{"formula": "1T-PdSe₂", "case": "+1% uniaxial strain along [1-100]", "xc": "HSE06", "electronic DOS in a window of about ±0.2 eV centered on the Fermi energy [states/eV per atom]": 0.294, "mean Fermi speed [10⁵ m/s]": 5.036, "strain-induced change in total energy [meV atom⁻¹]": 0.636, "σ (uniaxial, tension positive) [GPa]": 0.931}
{"formula": "Ti₄AlC₂O", "sg": "P-6m2, No. 187", "xc": "HSE06", "heat of formation [eV per atom]": -1.38}